DFT results

compound	symmetry	functional	result
MgGaN	P4/nmm	r²SCAN	elastic constant (C11) 216 GPa; elastic constant (C12) 41.5 GPa; elastic constant (C13) 61.1 GPa; elastic constant (C33) 293 GPa; elastic constant (C44) 96.2 GPa; elastic constant (C66) 37.0 GPa
La8Ir3PdAu4	R-3m	r²SCAN	calculated band gap 0.0 eV